DFT results

Q: What does r2SCAN+rVV10 give for a freestanding (011)-oriented Hf<sub>0.5</sub>Zr<sub>0.5</sub>O<sub>2</sub> thin film 8 cation layers thick, cut from the ferroelectric orthorhombic Pca2_1 phase (1 O²⁻ per 75 Å² in excess on the positive surface with an equal deficit on the negative surface, 1×2 cell, Hf and Zr occupying alternate planes, polar along c) (remark: not checked against measurements)?
A: The Δd_3,4/d<sub>bulk</sub> (cation layers counted from the positive-polarization face) is -3.0 % and the Δd_4,5/d<sub>bulk</sub> (cation layers counted from the positive-polarization face) is 1.5 %.